With HSE06, we obtain for YLi3As2 (11-20) in P-3m1 (12.6 Å film) an E_vac − E_CBM of 2.96 eV.
With LDA, we obtain for an isolated sheet of Li2TeI6 an E_vac − E_CBM of 4.48 eV.
Calculations on the (11-20) surface of SrHSBr in P63mc (9.3 Å film) with PBEsol yield an E_vac − E_CBM of 2.49 eV.
Calculations on Ca4N2BrI (11-20) in R-3m (9.3 Å film) with rev-vdW-DF2 yield an E_vac − E_CBM of 2.66 eV.